Calculated properties

PBEsol gives Rb$_{2}$Al$_{2}$BiAsH$_{2}$ in Pm (under uniaxial strain of -2.4% in the [010] direction) a V/N of 25.2 Å3/atom.

HSE06 predicts that BaSn2Te3 in P-3m1 has a cell parameter a of 4.647 Å, a unit cell dimension c of 23.05 Å, a mass density of 5.837 g/cc and a mean distance to the closest neighbouring atom of 3.264 Å.